Simulation summary

| Formula | Case | Theory | Remark | Quadrupole coupling C_Q of ¹⁷O [MHz] |
|---|---|---|---|---|
| a-InGaZnO4 | O atom (bonded to 1 In, 1 Ga and 2 Zn at 1.97 to 2.12 Å), defect-free, quenched sample 7 | HSE06 on r2SCAN geometries | such values missed their lab check; a learned potential made the glass | 3.22 |